Computed values

| crystal | space group | system | method | remark | surface energy γ [J/m²] |
|---|---|---|---|---|---|
| Cs3K3Ge4O | P63mc | (11-21) surface | DFT-r2SCAN | may be polar | 0.3 |
| Al2BeC2(10-10) surface | P6_3/mmc | - | DFT-r2SCAN | - | 1.4 |
| Ba12HgO18Pt5(001) surface | P-1 | - | DFT-r2SCAN | - | 0.5 |
| AlSiZr(021) surface | Cmcm | - | DFT-r2SCAN | - | 1.5 |
| Ir2NdSi2(001) surface | P4/nmm | - | DFT-r2SCAN | - | 1.7 |
| Al2Ir4Sb3Ta3(111) surface | P-43m | - | r2SCAN+rVV10 | may be polar | 2.0 |
| CuSiO3 | P63/m | (10-10) surface | r2SCAN+U+rVV10 | - | 0.2 |
| BiMnS4Sb(001) surface | Cmc2_1 | - | r2SCAN+rVV10 | - | 0.3 |
| Ba4Ca8F3H21(10-10) surface | P-62m | - | DFT-r2SCAN | - | 0.5 |
| spinel cadmium gallate(100) surface | Fd-3m | - | DFT-r2SCAN | - | 1.2 |
| Bi8In3IrO28SbTa3(010) surface | P1 | - | DFT-r2SCAN | - | 0.8 |
| LaGd | P63/mmc | (10-10) surface | DFT-r2SCAN | - | 0.8 |